Simulation summary

Compound; Symmetry; System; Functional; Remark; Result
In-Sb bond breaking by H3PO4(aq) in InSb modeled as an In(OH)2(H2O)-SbH2 cluster; -; 3 further explicit waters, etchant at 1 mol/L, a path on which the metal first binds the new group; ωB97M-V/SMD//B3LYP-D4; "this method missed its lab check; the metal has fewer neighbors than in many solids, so may react far more easily than its film; the metal may hold too few waters; ωB97M-V's barriers on metals are below measured ones"; "gas-phase electronic term ΔE‡_gas of the Gibbs energy of activation at 25 °C 163.3 kJ/mol; implicit solvation contribution to the free energy barrier at 25 °C -28.1 kJ/mol; ZPE correction to the activation free energy at 25 °C -16.3 kJ/mol; thermal enthalpy term ΔH‡_therm of the Gibbs energy of activation at 25 °C -1.3 kJ/mol; entropy term (-TΔS) of the free energy barrier at 25 °C 3.6 kJ/mol"
dissociative attachment process e + SiHFI → I⁻ + SiHF in the gas phase; -; -; CCSD(T)//ωB97X-D3(BJ); not checked against measurements; 0 K thermochemical threshold energy -1.14 eV
amorphous In-Ga-Zn oxide (In:Ga:Zn = 5:1:6); -; Zn atom (bonded to 4 O at 1.94 to 2.02 Å) (the higher in coupling of 2 such), defect-free, quenched sample 2; HSE06 on r2SCAN geometries; "such values missed their lab check; a learned potential made the glass"; ⁶⁷Zn quadrupolar coupling constant C_Q 31.4 MHz
F⁻-assisted reaction Si(OH)3-OSi(OH)3 + H2O (aq, Si-O cleavage, SiO2 cluster model); -; 3 further explicit waters, etchant at 1 mol/L, associative path; r2SCAN-D4/SMD//B3LYP-D4; this method missed its lab check; "Gibbs free energy barrier at 25 °C (largest rise from the reactants or any preceding minimum) 66.4 kJ/mol; base-10 logarithm of the per-bond Eyring rate in s⁻¹ at 25 °C and an etchant concentration of 1 mol L⁻¹ 1.2"
cyclo[C(C(C)(CH3))CHCHC(CH2)CHCH]* on Ru(0001); -; -; RPBE//rev-vdW-DF2; the same calculation in rev-vdW-DF2 missed its lab check; ΔE_form (ref. CH4(g) and H2(g)) 10.99 eV
c-BN; -; O-on-N substitution, net spin 0 μB at charge +1 and 1 μB at charge 0; r2SCAN meta-GGA; "one charge is never the lowest (negative U); such energies were too low in their lab check"; "Franck-Condon photoionization energy for electron release from charge 0 1.19 eV; vertical luminescence energy for valence-band hole capture, initial defect charge 0 3.80 eV"
antipolar orthorhombic (Pbca) HfO2 co-doped with 12.5 cat.% Y and 12.5 cat.% Ta; -; stress-free, one quasi-random Hf24Y4Ta4O64 cell; GGA-PBEsol; not checked against measurements; E − E_Pca2_1 -13.3 meV per formula unit
gaseous InMeF2; -; name: difluoro(methyl)indium; CCSD(T)//ωB97X-D3(BJ); not checked against measurements; "vertical IE 11.80 eV; IP_ad 10.61 eV; vertical EA 0.33 eV; AEA 1.39 eV; vertical electron detachment energy of the anion 2.37 eV"
InGaZnO4; P2/m; Li on Zn's site next to Sn on Ga's site, Ga and Zn ordered in rows, charge 0, atom: Li with 5 O at 1.92 to 2.47 Å, part of the defect; HSE06 ΔSCF on r2SCAN geometries; such values missed their lab check, which had only other elements; Li 1s core-level binding energy shift relative to substitutional Li on the Zn site in charge state -1 0.53 eV
one Li atom on free-standing single-layer 1H-MoS2 with a lone substitutional Re on one Mo position; -; at the transition state for passing through; r2SCAN+rVV10; -; "shortest lithium–sulfur distance 2.31 Å; deformation energy of the sheet 1.93 eV"
low-cristobalite SiO2 (101) facet terminated by single silanols at 4.9/nm²; -; "surface O atom (bonded to H and Si, and to Hf of the adsorbate; 0.1 Å above the adsorbate-free surface's top heavy atom) beside the adsorbed product of the step O-Hf(NEt2)3* + H → O-Hf(NEt2)2(NEtCHMe)* + H2 (earlier: Hf(NEt2)4 binds at O-H and loses NEt2 as HNEt2), coverage 0.61 per nm²"; PBEsol ΔSCF on r2SCAN+rVV10 geometries; "its lab check passed, but had no case like this; the product may have lower forms"; "BE(O 1s) relative to E_vac of the surface prior to adsorption (single-line experimental calibration) 538.24 eV; O 1s relative binding energy (substrate line set to zero) 0.30 eV"
a free-standing (101) film of 16 cation layers cut from polar orthorhombic (Pca21) ZrO2; -; polar axis c, bare, faces named by its polarization as cut; PBEsol on r2SCAN+rVV10 geometries; "not checked against measurements; the film left that phase as it relaxed, and what it became depends on the search"; "surface excess energy per unit area relative to the parent crystal, averaged over both sides 1.780 J m-2; E − E(bulk monoclinic P21/c) 309.8 meV per cation; vacuum level offset ΔE_vac (positive polar face minus negative polar face) 0.00 eV"
dissociation of MoO2Br2* into MoO2Br* and Br* on Si-terminated hexagonal MoSi2(10-11); -; -; harmonic transition-state theory on rev-vdW-DF2; "this method missed its lab check on barriers; the surface itself rearranges"; base-10 logarithm of the per-site reverse rate constant in s⁻¹ at 300 °C and unit coverages 7.5
polar orthorhombic HfO2 (space group 29) with a cation-site Ti fraction of 12.5%; -; stress-free, one quasi-random Hf28Ti4O64 cell, single domain, axis 1 the long one and 3 along the polarization as counted from fluorite; DFT-LDA; not checked against measurements; "elastic tensor component C44 91 GPa; elastic tensor component C55 95 GPa; elastic tensor component C66 139 GPa"
gaseous NiCl2(SMe2); -; name: dichloro(dimethyl sulfide)nickel; ωB97M-V//ωB97X-D3(BJ); -; "Ni(3d) character of the attached electron's orbital at the anion's equilibrium geometry 91 %; Cl(3p) character of the attached electron's orbital at the anion's equilibrium geometry 8 %; rms radius of the added electron's orbital at the anion equilibrium geometry 1.1 Å"
the reaction CH3NH2* → CH3NH* + H* on Al/Sc-terminated Al3Sc(111); -; -; harmonic transition-state theory on RPBE//rev-vdW-DF2; -; "log₁₀ of the forward rate constant k_f (s⁻¹) at 200 °C 2.0; log₁₀ of the forward rate constant k_f (s⁻¹) at 300 °C 4.0; log₁₀ of the forward rate constant k_f (s⁻¹) at 400 °C 5.4; base-10 logarithm of the per-site reverse rate constant in s⁻¹ at 300 °C and unit coverages 2.6; log10 of the reaction probability per incident gas molecule at 300 °C -7.2"
Ti2 cluster on defective freestanding 1L-MoS2, with 1 of every 16 top-face S atoms missing; -; lowest form found, unreacted with the surface; HSE06+D3(BJ)//r2SCAN+rVV10; "the same calculation in r2SCAN+rVV10 missed its lab check; each separated part has a vacancy of its own; rests on an intact structure that is metastable against reacting with the surface; the flat form isn't level"; "E_b/n relative to isolated adatoms (positive = attractive) -1.15 eV; energy required to detach a single atom from the cluster onto the bare surface as an isolated adatom -2.30 eV"
TiAl; #123; freestanding NW (wire axis ∥ [100], D = 0.45 nm), indices of the four-atom cell, 4 atoms per repeat, as Al2Ti2; PBEsol on rescaled r2SCAN geometries; not checked against measurements; "energy ΔE above the bulk crystalline phase (T = 0 K) 1.984 eV per atom; energy relative to bulk, normalised to the nominal surface area (T = 0 K) 2.27 J m-2"
O vacancy near the SiO2/polar-GaN interfaces; -; 2.5 Å into the amorphous SiO2 from interface 1, the Ga face, (0001), of GaN against SiO2, at a site bonded to 2 Si; HSE06 hybrid DFT; "one site in one model; the defect moves or rebonds away from this site; a charge may be bound only by the small cell"; "spin-only total magnetic moment of the supercell, charge state +2 0.00 Bohr magnetons; nearest Si–Si spacing across the vacancy for q = +2 4.31 Å"
reaction [Bi(H2O)8]³⁺ + NO3⁻ ⇌ [Bi(NO3)(H2O)7]²⁺ + H2O in aqueous solution; -; ligand, in any protonation state: nitrate; ωB97M-V/SMD//B3LYP-D4 with 12 explicit outer waters plus a DLPNO-CCSD(T) correction found without them; "the same calculation in ωB97M-V/SMD missed its lab check; the method's mean absolute error on like measurements is 2.3 log units; a species often fell apart among outer waters"; lg K for complex formation at 25 °C 3.1
polar-oriented GaN with Si3N4 overlayers; -; "N atom (bonded to 1 Si at 1.75 Å and 3 Ga at 1.93 to 2.02 Å; 0.8 Å into the GaN from the interface at the N face (000-1) of GaN) in a stack"; PBEsol ΔSCF on HSE06 geometries; "atoms' shifts narrowly missed their lab check; one small model of the interface"; "ΔE_B(N 1s) referenced to the average line position inside the GaN 0.47 eV; N 1s BE shift due to initial-state effects, relative to the average BE inside the GaN 0.24 eV; ΔBE(N 1s) from final-state screening (vs. GaN interior average) 0.23 eV"
HF on an otherwise clean Mo(110) surface; -; coverage 0.89 per nm², reacted: split into F (on Mo) and H (on Mo), 1 F-H bond opened; rev-vdW-DF2; "the same calculation in r2SCAN+rVV10 missed its lab check; other products may be lower"; reactive adsorption energy E_ads vs. gas-phase adsorbate (more negative = stronger binding) -1.98 eV
amorphous Ta2O5 with 4.7 OH per nm²; -; "reaction [C5H13O2Si]* + Ru(tmm)(CO)3 → [C5H13O2Si]Ru(tmm)(CO)2* + CO (Ru(tmm)(CO)3 = tricarbonyl(trimethylenemethane)ruthenium) at a full inhibitor layer of trimethoxy(propyl)silane (bound by Si(nPr)(OMe)3 + H* → SiC5H13O2* + CH4O; 1.6 per nm²), 1.27 nm² cell, gas at 10 Pa"; transition-state theory on HSE06-D3(BJ)//r2SCAN+rVV10; "not checked against measurements; an unconfirmed saddle; one patch of a glass that a learned potential made; the slab has a lower form; with estimated vibrations"; log10(k/s⁻¹) from the adsorbed state at 250 °C -5.5
regular Hf-O bond near the interface of amorphous HfO2 on monolayer WS2; -; 2.2 Å into the amorphous HfO2 from interface 1, total charge 0, reaction: Hf-O + H2 → Hf-H + H-O; RPBE + transition-state theory with a kT/h prefactor; "one path at one site in one model; not checked against measurements"; "lg(k_f/s⁻¹), ZPE-corrected, at 125 °C 7.1; lg(k_f/s⁻¹), ZPE-corrected, at 400 °C 9.7"